Simulation summary

Crystal; Space group; Functional; Superconducting temperature by isotropic Eliashberg theory, with spin-orbit coupling [K]
PaAs; Fm-3m; isotropic Eliashberg theory in PBEsol, with spin-orbit coupling; 0.0
InPb; R-3m; isotropic Eliashberg theory in PBEsol, with spin-orbit coupling; 5.3